Zr3S4 (space group Cmmm) / DFT (r2SCAN) / spectral bandwidth of optical hyperbolicity 0.00 eV / C* (CIE L*C*h) 46 / lightness index L* 79.2 / red–green coordinate a* -1 / CIELAB b* 46 / minimum plasma energy over polarizations 4.58 eV
ordered Ta0.25Nb0.75C (space group Cmmm) / DFT (r2SCAN) / spectral bandwidth of optical hyperbolicity 0.00 eV / C* (CIE L*C*h) 15 / lightness index L* 72 / red–green coordinate a* 3 / CIELAB b* 14.6 / minimum plasma energy over polarizations 6.82 eV
NbV2O7 (space group Pa-3) / DFT (r2SCAN) / spectral bandwidth of optical hyperbolicity 0.00 eV / C* (CIE L*C*h) 13 / lightness index L* 36 / red–green coordinate a* -2 / CIELAB b* -13 / minimum plasma energy over polarizations 1.77 eV
TiSe5 (space group Cmcm) / r2SCAN+D4 / spectral bandwidth of optical hyperbolicity 0.00 eV / C* (CIE L*C*h) 9 / lightness index L* 73 / red–green coordinate a* 3 / CIELAB b* 8 / solar absorptivity of a planar surface 55 %
Fe7Ga (space group P4/mmm) / r2SCAN+rVV10 / spectral bandwidth of optical hyperbolicity 0.00 eV / C* (CIE L*C*h) 2 / lightness index L* 77 / red–green coordinate a* 2 / CIELAB b* 0.0 / minimum plasma energy over polarizations 5.11 eV
Ba2Bi3 (space group Immm) / DFT (r2SCAN) / spectral bandwidth of optical hyperbolicity 0.38 eV / C* (CIE L*C*h) 2 / lightness index L* 76.5 / red–green coordinate a* 2 / CIELAB b* 2 / minimum plasma energy over polarizations 1.01 eV
Fe5Zn4 (space group I4/mmm) / DFT (r2SCAN) / spectral bandwidth of optical hyperbolicity 0.00 eV / C* (CIE L*C*h) 6 / lightness index L* 80 / red–green coordinate a* 3 / CIELAB b* 5 / minimum plasma energy over polarizations 5.58 eV
Mn2Fe3Al4 (space group P-3m1) / DFT (r2SCAN) / spectral bandwidth of optical hyperbolicity 0.00 eV / C* (CIE L*C*h) 7 / lightness index L* 71.5 / red–green coordinate a* 6 / CIELAB b* -3 / minimum plasma energy over polarizations 5.28 eV